Computed values

When BAl3P3As in P3m1 is calculated with PBEsol+SOC, the CBM effective mass is 0.20 m_e. When W2MoS5Te in P3m1 is calculated with PBEsol+SOC (remark: doubtful: the gap is so narrow that the bands may be inverted), the CBM effective mass is 0.43 m_e. When Y3TaS7 in Cmcm is calculated with r2SCAN+D3(BJ) (remark: doubtful), the CBM effective mass is 0.43 m_e. We ran r2SCAN+D3(BJ) on Mg3SnSe4 in I-42m (remark: doubtful) and found that its CBM effective mass is 0.57 m_e. When Ba3Zn2O5 in Immm is calculated with HISS, the CBM effective mass is 0.66 m_e. When Ti2Pd2GeSi in R3m is calculated with r2SCAN meta-GGA, the CBM effective mass is 1.18 m_e. When RbCuS in I4/mmm is calculated with DFT-LDA, the CBM effective mass is 0.49 m_e. When CsGaTe2 in P42/m is calculated with DFT-LDA, the CBM effective mass is 0.48 m_e.